DFT results

[HSE] RbCrI3 (space group C2/m): calculated band gap = 2.08 eV
[r2SCAN+D3(BJ)] monoclinic molybdenum vanadium selenide MoVSe₄ (space group Pm), isolated sheet, 1-layer: density of states within about 0.2 eV of the Fermi level = 0.591 states/eV per atom
[vdW-DF3-opt2] hexagonal scandium iron selenide Sc₆FeSe₂ (space group P-62m), (10-10) surface, 6.3-Å-thick slab: work function = 3.38 eV
[HSE] monoclinic Sc₄Sb₂AsTe (space group P2/m), arsenic-site germanium (GeAs), 1 in every 4 substituted: substitution energy = 1.16 eV
[HSE] monoclinic zirconium sulfide ZrS₃ (space group P2₁/m), zirconium-site aluminum (AlZr), 1 in every 8 substituted: calculated widest gap near the Fermi level = 0.895 eV, calculated gap between filled and empty levels = 0.684 eV, net spin moment of the cell = 1 μB, largest spin moment on one atom = 0.154 μB; vs experiment: undoped ZrS3 (monoclinic, P21/m): optical gap 2.17 eV (single crystal, optical transmission)
[HSE] tetragonal Cu₂SrAsSb (space group P4/nmm), (100) surface, 6.6-Å-thick slab: density of states within about 0.2 eV of the Fermi level = 0.327 states/eV per atom
[TM] hexagonal calcium gold arsenide CaAuAs (space group P6₃mc), (11-20) surface, 11.0-Å-thick slab: electron affinity = 3.37 eV
[GGA-PBEsol] triclinic NaTePO₅ (space group P-1): onset of strong absorption (10 per μm) = 4.159 eV, reflectance at 589 nm = 11.51 %, refractive index at 589 nm = 2.027, extinction coefficient at 589 nm = 0.000, refractive index at 193 nm = 1.808, extinction coefficient at 193 nm = 1.302
[GGA-PBEsol] tetragonal Fe-Pt-Pd-Ni compound Fe₄PtPd₂Ni₃ (space group P4mm), (110) surface, 3.7-Å-thick slab: surface energy = 2.34 J/m2
[GGA-PBEsol] tetragonal NbYAsO (space group P4/nmm), neutral niobium vacancy defect (VNb), periodic cell with 32 atoms: density of states within about 0.4 eV of the Fermi level = 0.355 states/eV per atom
[HSE] trigonal silver fulminate (AgNCO) (space group R-3): calculated widest gap near the Fermi level = 4.239 eV, calculated gap between filled and empty levels = 4.239 eV
[GGA-PBEsol] orthorhombic Pt-Cu-Al compound Pt₄CuAl₃ (space group Fmmm), (100) surface, 5.9-Å-thick slab: surface energy = 1.95 J/m2
[r2SCAN+D4] In8Se7S (space group P3m1), neutral F interstitial, 48-atom cell, from the pure elements (remark: doubtful: it includes the strain energy of another functional's geometry): defect formation energy = -2.56 eV
[GGA-PBEsol] tetragonal Mn-Co-Ga compound MnCoGa (space group I4mm), (110) surface, 4.2-Å-thick slab: calculated band gap = 0.00 eV
[r²SCAN] monoclinic La-Co-Ag compound La₂CoAg (space group P2₁/m), (010) surface, 6.7-Å-thick slab: surface energy = 0.66 J/m2
[N12] tetragonal Na₅HCl₄ (space group I4/mmm), neutral interstitial fluorine (Fᵢ), periodic cell with 30 atoms: net spin moment of the cell = 0.992 μB
[r²SCAN] rhombohedral Si₆C (space group R3m), carbon-site aluminum (AlC) (site 1 of 2), 1 in every 8 substituted: substitution energy = -0.78 eV
[HSE] orthorhombic tungsten molybdenum germanide WMoGe₄ (space group Cmmm): density of states within about 0.4 eV of the Fermi level = 0.129 states/eV per atom
[GGA-PBEsol] trigonal CoCs₂S₂F (space group P-3m1), neutral native cobalt interstitial (Coᵢ), periodic cell with 24 atoms: calculated gap between filled and empty levels = 0.017 eV
[r²SCAN] trigonal Ba-Mg-In-Ga compound BaMgInGa₃ (space group P3m1): density = 5.464 g/cm³, mean distance to the nearest neighbour = 2.909 Å, lattice constant a = 4.706 Å, lattice constant c = 7.694 Å, mean distance from Ga to its 7 nearest neighbours = 2.884 Å, mean distance from In to its 7 nearest neighbours = 2.943 Å
[r²SCAN] tetragonal Pd₂LaSbP (space group P4/nmm), (100) surface, 4.5-Å-thick slab: density of states within about 0.2 eV of the Fermi level = 0.506 states/eV per atom
[LDA] tetragonal iridium nickel silicide Ir₃NiSi₂ (space group P-4m2), neutral iridium on the silicon site (IrSi), vs. pure elements, 24 atoms/cell (remark: doubtful: it includes the strain energy of another functional's geometry): defect formation energy = 3.78 eV
[LDA+SOC] hexagonal tungsten telluride WTe₂ (space group P-6m2), isolated sheet, 1-layer: electron affinity = 3.97 eV
[r2SCAN+D3(BJ)] monoclinic VHf₃S₂Se₆ (space group Cm): lattice constant a = 13.67 Å, lattice constant b = 3.679 Å, lattice constant c = 12.57 Å, density = 6.659 g/cm³, mean distance to the nearest neighbour = 2.543 Å, β of the conventional cell = 117.5 °
[GGA-PBEsol] triclinic lutetium scandium iridium oxide LuSc₅IrO₁₂ (space group P1) (remark: doubtful: the gap is so narrow that the bands may be inverted): mean electron mass = 1.68 m_e
[HSE03] hexagonal Ti (space group P6/mmm), substitutional scandium dopant (ScTi) (14-fold site), 1 in every 36 substituted: density of states within about 0.4 eV of the Fermi level = 0.702 states/eV per atom
[r2SCAN+rVV10] orthorhombic cesium nickel sulfide Cs₂Ni₃S₄ (space group Fmmm), (110) surface, 10.1-Å-thick slab: ionization energy = 3.62 eV
[GGA-PBEsol] trigonal Rh-Cu-Al compound RhCu₂Al₃ (space group P-3m1), (11-20) surface, 4.2-Å-thick slab: work function = 4.79 eV
[mBEEF] ScZrTe (space group P4/nmm): density of states within about 0.4 eV of the Fermi level = 0.657 states/eV per atom
[r2SCAN+SOC] tetragonal La-Sc-Ga compound LaScGa₂ (space group P4/mmm): density of states within about 0.4 eV of the Fermi level = 0.579 states/eV per atom
[r²SCAN] hexagonal titanium zinc indium nitride Ti₄ZnInN₂ (space group P-6m2): density of states within about 0.4 eV of the Fermi level = 0.445 states/eV per atom
[r²SCAN] cubic SiN₂ (space group Pa-3), silicon-site rhodium (RhSi), 1 in every 16 substituted: net spin moment of the cell = 1 μB, largest spin moment on one atom = 0.448 μB